Mo(110)-(2×1) with 0.5 ML of O in threefold hollow sites, surface Mo atom (bonded to O and 10 Mo, and to O of the adsorbate; 1.1 Å below the adsorbate-free surface's top heavy atom; one of 3 alike) beside intact adsorbed RuO4, areal coverage of 0.89 per square nanometer by r²SCAN ΔSCF on r²SCAN+rVV10 geometries (remark: its lab check passed, but had no case like this; partly dissociated, with a bond stretched by over 18%; at best metastable, as a reacted form is lower; a bond of the surface opens) → Mo 3d5/2 core-level binding energy (CLBE, Fermi-level reference, aligned to one measured peak) 228.25 eV, ΔBE(Mo 3d5/2) vs. the substrate peak 0.35 eV, initial-state Mo 3d5/2 chemical shift referenced to the substrate signal 0.51 eV, Mo 3d5/2 final-state shift vs. the substrate line -0.16 eV